[rev-vdW-DF2] the reaction IrCl* → Ir* + Cl* on Ir(111) precovered with 3.9 N per nm², 1.03 nm² cell (remark: this method missed its lab check on clean surfaces' barriers): activation barrier relative to the adsorbed reactant = 1.39 eV, reverse activation barrier from the separately adsorbed products = 0.37 eV, ETS(covered) − ETS(clean), both relative to the gas phase = 0.84 eV
[optB88-vdW//rev-vdW-DF2] reaction Rh(C2H4)2(acac)* → Rh(C2H4)2* + acac* on Rh(111) precovered with 10.2 H per nm², 1.57 nm² cell, acac: acetylacetonate (remark: the same calculation in rev-vdW-DF2 missed its lab check on clean surfaces' barriers): activation barrier relative to the adsorbed reactant = 0.51 eV, ETS(covered) − ETS(clean), both relative to the gas phase = 0.37 eV
[optB88-vdW//rev-vdW-DF2] *CH2C(O)CHCC → *CHC(O)CHCC + *H on the Al/Ru-terminated RuAl(110) facet (remark: the same calculation in rev-vdW-DF2 missed its lab check): activation barrier relative to the adsorbed reactant = 0.87 eV
[optB88-vdW//rev-vdW-DF2] reaction Co(iPr-dad)2* → Co(CH3CH(CH3)NCHCNCH(CH3)CH3)(iPr-dad)* + H* on Co/Si-terminated CoSi2(110), iPr-dad: 1,4-diisopropyl-1,4-diazabutadiene (remark: the same calculation in rev-vdW-DF2 missed its lab check): activation barrier relative to the adsorbed reactant = 0.79 eV, transition-state level on the energy profile, with the gas-phase reactant as zero = -1.08 eV
[RPBE//rev-vdW-DF2] CH3CH2OH* → CH3CH2O* + H* on Ru(0001) precovered with 4.9 C2H5/nm², 1.02 nm² of surface per periodic cell (remark: the layer has a lower arrangement that the search missed; the layer rearranges into a lower form than its reference; the search may have missed a lower arrangement of the layer; the reactant is unbound in this method, so this means little): activation barrier relative to the adsorbed reactant = 0.61 eV
[r²SCAN+rVV10//rev-vdW-DF2] scission of surface-bound Mo(CH2CHCHCH2)2 into surface-bound Mo(CH2CHCHCH2) and CH2CHCHCH2 on Mo(110) (remark: the same calculation in rev-vdW-DF2 missed its lab check; the barrier may be too low, as DFT didn't follow the whole path; the barrier may be far too high, as the path may not begin at the reactant's lowest pose): activation barrier relative to the adsorbed reactant = 0.76 eV
[r²SCAN+rVV10//rev-vdW-DF2] decomposition of adsorbed Hf(NH3)Br to adsorbed HfBr and adsorbed NH3 on Hf/N-terminated HfN(100) (remark: the same calculation in rev-vdW-DF2 missed its lab check): activation barrier relative to the adsorbed reactant = 0.82 eV
[rev-vdW-DF2] reaction Ni(tmeda)Cl2* → Ni(CH3N(CH2)CH2CH2N(CH3)CH3)Cl2* + H* on Al-terminated Ni2Al3(10-11), tmeda: tetramethylethylenediamine (remark: this method missed its lab check; it probably has a faster way to split): activation barrier relative to the adsorbed reactant = 1.35 eV, transition-state level on the energy profile, with the gas-phase reactant as zero = -3.56 eV
[r²SCAN+rVV10//rev-vdW-DF2] surface decomposition of SiCl3N(CH3)2* to SiCl2N(CH3)2* + Cl* on the Si termination of Mo5Si3(110) (remark: the same calculation in rev-vdW-DF2 missed its lab check; the saddle is mainly another motion than the bond's breaking): activation barrier relative to the adsorbed reactant = 0.51 eV, transition-state level on the energy profile, with the gas-phase reactant as zero = -0.11 eV
[rev-vdW-DF2] the reaction CuI* → Cu* + I* on Al-terminated θ-CuAl2(001) precovered with 15.7 Al per nm², 1.46 nm² cell (remark: this method missed its lab check on clean surfaces' barriers; the surface itself rearranges; it may split as it lands): activation barrier relative to the adsorbed reactant = 0.03 eV
[r²SCAN+rVV10//rev-vdW-DF2] surface step Rh(CH2CHCH2)(CH2CHCH)(ads) → Rh(CH2CHCH2)(ads) + CH2CHCH(ads) on Al/Rh-terminated RhAl(110) with a preadsorbed I coverage of 3.0 nm⁻², 1.01 nm² of surface per periodic cell (remark: the same calculation in rev-vdW-DF2 missed its lab check on clean surfaces' barriers; the barrier may be too high, as the path starts above the reactants' lowest state; the saddle has no imaginary mode on a rigid slab; the barrier may be too low, as DFT didn't follow the whole path): activation barrier relative to the adsorbed reactant = 1.60 eV, reverse activation barrier from the separately adsorbed products = 1.46 eV
[rev-vdW-DF2] reaction Al(CH3)* → Al* + CH3* on Al/Cu-terminated η2-CuAl(001) (axes b < c < a) (remark: this method missed its lab check): activation barrier relative to the adsorbed reactant = 0.39 eV
[RPBE//rev-vdW-DF2] the reaction Si3H8* → SiH3SiH2SiH2* + H* on Co/Si-terminated CoSi(100) precovered with 13.7 Si per nm², 1.17 nm² cell (remark: the reactant is unbound in this method, so this means little): activation barrier relative to the adsorbed reactant = 0.87 eV
[RPBE//rev-vdW-DF2] splitting of CCHCHC* into CHCHC* + C* on Si-terminated MoSi2(10-11) (hexagonal phase): activation barrier relative to the adsorbed reactant = 1.29 eV
[RPBE//rev-vdW-DF2] Ti5Si3(0001), Si/Ti-terminated: cyclo[CH(SiH2)CHCHCHCH]* → cyclo[CH(SiH)CHCHCHCH]* + H* (remark: the program warned about an electronic state; the barrier may be too low, as DFT didn't follow the whole path): activation barrier relative to the adsorbed reactant = 0.66 eV
[optB88-vdW//rev-vdW-DF2] fragmentation of surface-bound CHCHN into HCN and CH adsorbates on NiSi(010) (Ni and Si in the terminating layer, unit cell edges b < a < c) (remark: the same calculation in rev-vdW-DF2 missed its lab check; the barrier may be too low, as DFT didn't follow the whole path): activation barrier relative to the adsorbed reactant = 1.31 eV